First-principles data

one-shot HSE06 on r2SCAN+rVV10 orbitals and geometries predicts that a vacuum-separated HfO<sub>2</sub> (112) slab containing 8 cation planes and constructed from the tetragonal structure (space group P42/nmc) (indexing cell 3.6 Å × 3.6 Å × 5.2 Å, HF uptake of 1 per 36 Å² per side) (remark: this method missed its lab check; it may have no barrier to the lower form; sensitive to the arrangement of H; only metastable; the k-mesh can miss a band edge) has an IP (bulk VBM, average of both sides) of 9.45 eV.
r2SCAN+rVV10 gives a free-standing (011) film of 8 cation layers cut from non-polar orthorhombic (Pbcn) ZrO2 (indexed on a 5.0 × 5.6 × 5.2 Å cell, with 3 H2O taken up on each face per 38 Å² cell) (remark: not checked against measurements; the Pbcn crystal isn't quite a minimum; sensitive to the arrangement of H; the k-mesh can miss a band edge) an ionization energy of the surface with the higher vacuum level of 6.65 eV, an ionization energy of the surface with the lower vacuum level of 6.12 eV, an electron affinity E<sub>ea</sub> of the termination with the higher vacuum energy of 1.94 eV, an electron affinity relative to the lower of the film's two vacuum levels of 1.41 eV and a calculated E<sub>g</sub> (counting any surface states) of 4.71 eV.
r2SCAN+rVV10 predicts that a vacuum-separated Hf<sub>0.5</sub>Zr<sub>0.5</sub>O<sub>2</sub> (110) slab containing 8 cation planes and constructed from the non-centrosymmetric orthorhombic structure (space group Pca2_1) (polar c axis, layer-by-layer Hf/Zr ordering, 1 adsorbed H<sub>2</sub>O per face per 37 Å² surface unit cell) (remark: the same calculation in HSE06 missed its lab check; sensitive to the arrangement of H; the k-mesh can miss a band edge) has an IP (bulk VBM, average of both sides) of 6.44 eV.